Compound	Symmetry	System	Theory	Remark	Result
ordered Mg$_{0.5}$Zn$_{0.5}$O	R-3m, #166	-1.5% uniaxial strain along [0001]	PBE+U+D3(BJ)-ATM	without LO-TO splitting	maximum zone-center phonon frequency (no LO-TO splitting) 544 1/cm
SnSi6Ge7	C2	-	PET-OMat-S (machine-learned potential)	-	formation energy 0.04 eV/atom
Ge$_{2}$HfTiO$_{6}$	Fm-3m, #225	-	SevenNet-0 (machine-learned potential)	-	formation energy -2.06 eV/atom
CuIn$_{2}$SnO$_{6}$	P-6m2, #187	-	hybrid DFT (HSE06)	-	magnetization M 0.11 μB/atom
SrAl$_{2}$HfO$_{6}$	P4/mmm, #123	-	PBE+U	-	hole eff. mass (directional harmonic avg.) 0.824 m_e
B27 FeB	-	+1.6% biaxial strain in the (001) plane, other dimensions held	PET-OMat-S (machine-learned potential)	-	strain energy 6.888 meV atom⁻¹; average in-plane normal stress (+ tensile, − compressive) 8.287 GPa
TiAl	R-3m	-	EAM (force field)	-	volume per atom 17.5 Å3/atom
GaAl2As3	P3m1	-	GFN1-xTB (tight binding)	-	volume per atom 22.4 Å3/atom